Calculated properties

| Formula | Space group | System | Method | Remark | Result |
|---|---|---|---|---|---|
| half-Heusler ScPtSb | - | (100) slab, terminated by ScSb over Pt, from the bulk band edges | HSE06 | - | EA 2.83 eV |
| Ba2CoB6O12 | R-3, no. 148 | (01-12) slab, terminated by O (out of BO) over Ba, B (out of BO) and O | r²SCAN+U | - | site-projected magnetic moment of the outermost Co atoms 2.58 μB |
| GdB3O6 | C2/c, no. 15 | (10-1) slab, terminated by 2 O over B | r²SCAN | - | surface energy σ 0.53 J/m2 |
| Hg2GeSiP4 | I-4, no. 82 | neutral Ge monovacancy, Ge-rich chemical potentials | r²SCAN | ends as P on Ge's site beside a vacancy of P | formation energy 2.10 eV |